DFT results

At the DFT-HSE06 level, Pb2CdSnTe4 in R3m (at 1.5 GPa) shows a calculated minimum direct band gap of 0.894 eV.